Q: What does DFT (r2SCAN) give for orthorhombic Am3LaN4 (Cmmm, No. 65)?
A: The magnitude of m_s(N) with SOC is 0.28 Bohr magnetons and the net μ_spin (SOC) is 17.47 μB per formula unit.

Q: What does r2SCAN+U give for rhombohedral PuNiF6 (R-3, No. 148)?
A: The magnitude of m_s(Ni) with SOC is 1.75 Bohr magnetons, the magnitude of m_s(Pu) with SOC is 3.34 Bohr magnetons and the net μ_spin (SOC) is 1.84 μB per formula unit.

Q: What does DFT (r2SCAN) give for orthorhombic Sn2CoSc2 (Ibam, No. 72)?
A: The magnitude of m_s(Co) with SOC is 1.16 Bohr magnetons.

Task: estimate the r2SCAN+U+rVV10 result for monoclinic VTl2Br2Cl4 (C2/m, No. 12).
Answer: magnitude of m_s(V) with SOC 1.00 Bohr magnetons

Q: What does DFT (r2SCAN) give for orthorhombic Ir2CoMo (Cmcm, No. 63)?
A: The magnitude of m_s(Co) with SOC is 1.59 Bohr magnetons.

Q: What does r2SCAN+rVV10 give for rhombohedral ZrU3K4S8 (R-3m, No. 166)?
A: The magnitude of m_s(U) with SOC is 2.33 Bohr magnetons and the magnitude of m_s(Zr) with SOC is 0.54 Bohr magnetons.

Task: estimate the DFT (r2SCAN) result for monoclinic Re2La3O10 (C2/m, No. 12).
Answer: magnitude of m_s(Re) with SOC 0.15 Bohr magnetons

Task: estimate the DFT (r2SCAN) result for tetragonal PtIrFeNb (I-4m2, No. 119).
Answer: magnitude of m_s(Nb) with SOC 0.24 Bohr magnetons, magnitude of m_s(Fe) with SOC 2.99 Bohr magnetons, magnitude of m_s(Ir) with SOC 0.20 Bohr magnetons and net μ_spin (SOC) 2.82 μB per formula unit

Q: What does DFT (r2SCAN) give for tetragonal PtAgBa2O6 (I4/m, No. 87)?
A: The magnitude of m_s(Ag) with SOC is 0.33 Bohr magnetons, the magnitude of m_s(Pt) with SOC is 0.57 Bohr magnetons, the magnitude of m_s(O) with SOC is 0.23 Bohr magnetons and the net μ_spin (SOC) is 2.63 μB per formula unit.

Q: What does r2SCAN+U give for Ac2TiVO6 (P21/c)?
A: The magnitude of m_s(V) with SOC is 2.03 Bohr magnetons.

Task: estimate the r2SCAN+U result for rhombohedral UGeCl6 (R-3, No. 148).
Answer: magnitude of m_s(U) with SOC 1.78 Bohr magnetons and net μ_spin (SOC) 1.90 μB per formula unit

Task: estimate the r2SCAN+rVV10 result for Cs2PaS3 (Cmcm).
Answer: magnitude of m_s(Pa) with SOC 0.69 Bohr magnetons and net μ_spin (SOC) 0.97 μB per formula unit

Q: What does r2SCAN+U give for monoclinic TiTlF4 (C2/c, No. 15)?
A: The magnitude of m_s(Ti) with SOC is 0.70 Bohr magnetons.

Task: estimate the DFT (r2SCAN) result for orthorhombic PtNiFe (Amm2, No. 38).
Answer: magnitude of m_s(Fe) with SOC 3.25 Bohr magnetons, magnitude of m_s(Ni) with SOC 0.83 Bohr magnetons, magnitude of m_s(Pt) with SOC 0.40 Bohr magnetons and net μ_spin (SOC) 4.28 μB per formula unit

Task: estimate the r2SCAN+rVV10 result for monoclinic UBi2Rb2Se6 (C2/m, No. 12).
Answer: magnitude of m_s(U) with SOC 1.85 Bohr magnetons

Task: estimate the DFT (r2SCAN) result for tetragonal PtNbTi2 (P42/mmc, No. 131).
Answer: magnitude of m_s(Ti) with SOC 0.28 Bohr magnetons

Q: What does r2SCAN+rVV10 give for triclinic RuHg2RbBr8 (P-1, No. 2)?
A: The magnitude of m_s(Ru) with SOC is 0.74 Bohr magnetons and the net μ_spin (SOC) is 0.99 μB per formula unit.

Q: What does DFT (r2SCAN) give for monoclinic MoIrO6 (P21/c, No. 14)?
A: The magnitude of m_s(Ir) with SOC is 0.50 Bohr magnetons.

Task: estimate the r2SCAN+U result for trigonal PuMgRbBr6 (P-31c, No. 163).
Answer: magnitude of m_s(Pu) with SOC 4.65 Bohr magnetons and net μ_spin (SOC) 4.86 μB per formula unit

Task: estimate the r2SCAN+rVV10 result for monoclinic Np2MnK3Te6 (C2/m, No. 12).
Answer: magnitude of m_s(Mn) with SOC 4.52 Bohr magnetons, magnitude of m_s(Np) with SOC 3.48 Bohr magnetons and net μ_spin (SOC) 11.77 μB per formula unit

Task: estimate the DFT (r2SCAN) result for tetragonal Pd3TiSr2Sb4 (P-4m2, No. 115).
Answer: magnitude of m_s(Ti) with SOC 0.60 Bohr magnetons

Task: estimate the r2SCAN+U result for monoclinic HfNi2Na3O6 (C2/m, No. 12).
Answer: magnitude of m_s(Ni) with SOC 1.48 Bohr magnetons

Q: What does DFT (r2SCAN) give for CrPt5 (Cmmm)?
A: The magnitude of m_s(Cr) with SOC is 2.99 Bohr magnetons.

Task: estimate the DFT (r2SCAN) result for trigonal HgNa2Cs3F9 (P-3m1, No. 164).
Answer: magnitude of m_s(Hg) with SOC 0.50 Bohr magnetons and net μ_spin (SOC) 1.96 μB per formula unit

Q: What does r2SCAN+U give for monoclinic SnCrO4 (P21/c, No. 14)?
A: The magnitude of m_s(Cr) with SOC is 1.84 Bohr magnetons and the net μ_spin (SOC) is 2.00 μB per formula unit.

Task: estimate the r2SCAN+U result for trigonal PuFePbO6 (P-31c, No. 163).
Answer: magnitude of m_s(Fe) with SOC 3.95 Bohr magnetons, magnitude of m_s(Pu) with SOC 1.09 Bohr magnetons and magnitude of m_s(O) with SOC 0.08 Bohr magnetons

Q: What does r2SCAN+rVV10 give for monoclinic VMnTe3 (P21/m, No. 11)?
A: The magnitude of m_s(Mn) with SOC is 4.01 Bohr magnetons, the magnitude of m_s(V) with SOC is 2.19 Bohr magnetons, the magnitude of m_s(Te) with SOC is 0.16 Bohr magnetons and the net μ_spin (SOC) is 6.06 μB per formula unit.

Task: estimate the DFT (r2SCAN) result for tetragonal Pt4RhNi3 (I4/mmm, No. 139).
Answer: magnitude of m_s(Ni) with SOC 0.97 Bohr magnetons, magnitude of m_s(Rh) with SOC 0.57 Bohr magnetons, magnitude of m_s(Pt) with SOC 0.34 Bohr magnetons and net μ_spin (SOC) 4.58 μB per formula unit

Task: estimate the r2SCAN+rVV10 result for PaInBi2 (P4/mmm).
Answer: magnitude of m_s(Pa) with SOC 0.77 Bohr magnetons

Q: What does r2SCAN+rVV10 give for FrCuCm2S4 (Cmcm)?
A: The magnitude of the Cm spin magnetic moment with spin-orbit coupling is 6.48 Bohr magnetons.

Q: What does DFT (r2SCAN) give for monoclinic UTh2Sr3N6 (C2/m, No. 12)?
A: The magnitude of m_s(U) with SOC is 0.85 Bohr magnetons.

Task: estimate the r2SCAN+U result for rhombohedral CaTiSnP3O12 (R3c, No. 161).
Answer: magnitude of m_s(Ti) with SOC 0.71 Bohr magnetons and net μ_spin (SOC) 1.00 μB per formula unit